DFT (PBEsol) gives Si5C4Sn (R3m, no. 160) (5 GPa) a volume change of -4.618 %.
DFT-LDA predicts that Hg6ZnS7 (I-4m2) (at 1 GPa) has a volume change of -1.386 %.
DFT (PBEsol) gives WMoO6 (I4/mmm) (at 2.5 GPa) a volume change of -1.071 %.
DFT (PBE) predicts that MoSi7C8 (R3m, no. 160) (6 GPa) has a volume change of -2.643 %.
PBE+D3(BJ) predicts that β-ZrNCl (1.5 GPa) has a volume change of -2.999 %.
DFT (PBEsol) predicts that Ba2Ag2CSe (P-6m2, no. 187) (1 GPa) has a volume change of -1.951 %.
DFT (PBE) predicts that Pd4GeSi (P-6m2, no. 187) (1.5 GPa) has a volume change of -0.944 %.
DFT (PBEsol) predicts that Hf2TiO6 (I4/mmm, no. 139) (4 GPa) has a volume change of -1.456 %.
DFT (PBEsol) predicts that Sr2GeMnO6 (P-3m1, no. 164) (1.5 GPa) (remark: not the ground state) has a volume change of -1.554 %.
DFT (PBE) predicts that Ga2NP (R3m, no. 160) (9 GPa) has a volume change of -7.361 %.
DFT (PBEsol) predicts that Ga2AlN3 (P3m1, no. 156) (3 GPa) has a volume change of -1.484 %.
DFT-LDA gives PbSi7C8 (P3m1, no. 156) (16 GPa) a volume change of -6.589 %.